{"formula": "Ta₂Mo₃C₂N₃", "sg": "P3m1, trigonal", "xc": "LAK", "remark": "doubtful: it includes the strain energy of another functional's geometry", "formation enthalpy [eV/atom]": -0.57}
{"formula": "silver mercury indium sulfide AgHg₂InS₄", "sg": "Cm, monoclinic", "xc": "vdW-DF3-opt2", "remark": "doubtful: it includes the strain energy of another functional's geometry", "formation enthalpy [eV/atom]": -0.32}